Calculated properties

## gas-phase proton-transfer reaction WHCl₅ + H₂ → WH₂Cl₄ + HCl
CCSD(T)//ωB97X-D3(BJ) results
remark: the same calculation in ωB97M-V missed its lab check on transition metals' reaction enthalpies
298 K reaction enthalpy: 13.4 kJ/mol

## gas-phase proton-transfer reaction VCl₄ + HI → VCl₃I + HCl
ωB97M-V//ωB97X-D3(BJ) results
remark: this method missed its lab check on transition metals' reaction enthalpies
298 K reaction enthalpy: 6.0 kJ/mol
reaction free energy ΔG at 100 °C and 1 bar: 2.9 kJ/mol
reaction free energy ΔG at 200 °C and 1 bar: 2.3 kJ/mol
reaction free energy ΔG at 300 °C and 1 bar: 1.8 kJ/mol
reaction free energy ΔG at 400 °C and 1 bar: 1.3 kJ/mol

## gas-phase abstraction Nb((CH3)3CN)(N(CH3)2)3 + CH3 → Nb(CH3C(CH2)(CH3)N)(N(CH3)2)3 + CH4
PBE0-D3(BJ)//ωB97X-D3(BJ) results
remark: the same calculation in ωB97M-V missed its lab check on transition metals' reaction enthalpies
298 K reaction enthalpy: -8.9 kJ/mol

## gas-phase addition W((CH₃)₃CN)2(N(CH₃)₂)2 + CH₃OH → W((CH₃)₃CNH)((CH₃)₃CN)(N(CH₃)₂)2(CH₃O)
ωB97M-V//ωB97X-D3(BJ) results
remark: not checked against measurements
298 K reaction enthalpy: -60.1 kJ/mol
reaction free energy ΔG at 100 °C and 1 bar: 17.2 kJ/mol
reaction free energy ΔG at 200 °C and 1 bar: 36.7 kJ/mol
reaction free energy ΔG at 300 °C and 1 bar: 55.7 kJ/mol
reaction free energy ΔG at 400 °C and 1 bar: 74.4 kJ/mol

## the gas-phase abstraction Nb(CH3O)5 + NH2 → Nb(CH3O)4(HCHO) + NH3
PW6B95-D3(BJ)//ωB97X-D3(BJ) results
remark: the same calculation in ωB97M-V missed its lab check on transition metals' reaction enthalpies
298 K reaction enthalpy: -65.9 kJ/mol

## gas-phase proton-transfer reaction TaCl₅ + HBr → TaBrCl₄ + HCl
PBE0-D3(BJ)//ωB97X-D3(BJ) results
remark: the same calculation in ωB97M-V missed its lab check on transition metals' reaction enthalpies
298 K reaction enthalpy: 0.8 kJ/mol

## ligand redistribution NbH₂F₃(g) + BH₃(g) → NbH₃F₂(g) + BH₂F(g)
PW6B95-D3(BJ)//ωB97X-D3(BJ) results
remark: not checked against measurements
298 K reaction enthalpy: -25.9 kJ/mol

## gas-phase protolysis TiCpCl2F + HF → TiCpClF2 + HCl
PW6B95-D3(BJ)//ωB97X-D3(BJ) results
remark: the same calculation in ωB97M-V missed its lab check on transition metals' reaction enthalpies
298 K reaction enthalpy: -14.8 kJ/mol

## gas-phase ligand exchange MoHCp(CO)3 + Zn(C2H5)2 → Mo(C2H5)Cp(CO)3 + ZnH(C2H5)
r2SCAN-D4//ωB97X-D3(BJ) results
remark: not checked against measurements
298 K reaction enthalpy: 52.6 kJ/mol

## ligand redistribution InHCl₂(g) + AlH₃(g) → InH₂Cl(g) + AlH₂Cl(g)
ωB97M-V//ωB97X-D3(BJ) results
remark: not checked against measurements
298 K reaction enthalpy: -57.4 kJ/mol
reaction free energy ΔG at 100 °C and 1 bar: -61.2 kJ/mol
reaction free energy ΔG at 200 °C and 1 bar: -62.4 kJ/mol
reaction free energy ΔG at 300 °C and 1 bar: -63.6 kJ/mol
reaction free energy ΔG at 400 °C and 1 bar: -64.8 kJ/mol

## the gas-phase protolysis RuCl2(CO)3 + CH3OH → Ru(CH3O)Cl(CO)3 + HCl
ωB97M-V//ωB97X-D3(BJ) results
remark: this method missed its lab check on transition metals' reaction enthalpies
298 K reaction enthalpy: 56.9 kJ/mol
reaction free energy ΔG at 100 °C and 1 bar: 63.8 kJ/mol
reaction free energy ΔG at 200 °C and 1 bar: 65.5 kJ/mol
reaction free energy ΔG at 300 °C and 1 bar: 67.1 kJ/mol
reaction free energy ΔG at 400 °C and 1 bar: 68.5 kJ/mol

## gas-phase reaction MoOF4 + Si(NH2)4 → Mo(NHSi(NH2)3)(OH)F4, second reactant: a molecular model of an amino group; surface modeled: silicon nitride
ωB97M-V//ωB97X-D3(BJ) results
remark: not checked against measurements; the new group bends back onto the metal, which a surface may not allow; a species has a lower, rearranged form
298 K reaction enthalpy: 42.2 kJ/mol
reaction free energy ΔG at 100 °C and 1 bar: 110.1 kJ/mol
reaction free energy ΔG at 200 °C and 1 bar: 129.1 kJ/mol
reaction free energy ΔG at 300 °C and 1 bar: 148.2 kJ/mol
reaction free energy ΔG at 400 °C and 1 bar: 167.1 kJ/mol

## protolytic ligand substitution of TiI₄(g) with CH₃C(O)OH(g) that produces Ti(CH₃C(O)O)I3(g) and releases HI(g)
CCSD(T)//ωB97X-D3(BJ) results
remark: the same calculation in ωB97M-V missed its lab check on transition metals' reaction enthalpies
298 K reaction enthalpy: 3.0 kJ/mol

## ligand redistribution GaH₂(C₂H₅)(g) + AlH₃(g) → GaH₃(g) + AlH₂(C₂H₅)(g)
PBE0-D3(BJ)//ωB97X-D3(BJ) results
remark: not checked against measurements
298 K reaction enthalpy: -8.4 kJ/mol

## gas-phase proton-transfer reaction NbCl₂F₃ + HCl → NbCl₃F₂ + HF
CCSD(T)//ωB97X-D3(BJ) results
remark: the same calculation in ωB97M-V missed its lab check on transition metals' reaction enthalpies
298 K reaction enthalpy: 21.7 kJ/mol

## the gas-phase ligand exchange SiF3CH3 + Al(CH3)3 → SiF2(CH3)2 + Al(CH3)2F
r2SCAN-D4//ωB97X-D3(BJ) results
remark: not checked against measurements
298 K reaction enthalpy: -49.0 kJ/mol